With HSE06+BSE, we obtain for C₁₀H₁₀O₄S₂ (P1̄) (remark: doubtful: the result may have an error that comes from the set-up or the analysis) an energy of the first bright exciton of 3.109 eV.
Calculations on AlSiO₃ (P3̄1m) with HSE06+BSE yield an energy of the first bright exciton of 5.781 eV and a n at 589 nm including e–h interaction of 1.848.
Calculations on xenon (Xe) (Fm3̄m) with HSE06+BSE yield an energy of the first bright exciton of 5.812 eV and a n at 589 nm including e–h interaction of 1.603. Experimentally, Xe (solid, Fm-3m) has a refractive index of 1.49 (at 488 nm, 60 K).